formula; symmetry; case; functional; electron vd (100 kV/cm) [10⁷ cm/s]; average electron energy at 100 kV/cm [eV]; average electron velocity over the first 50 nm at 100 kV/cm [10⁷ cm/s]; μe along the field (Monte Carlo) [cm²/(V s)]
BaZrN2; P4/nmm; bands: hse06, direction: fastest, kelvin: 300, field: 100, length: 50; ensemble Monte Carlo (on r²SCAN's valleys corrected by HSE06); 1.26; 0.058; 1.20; 180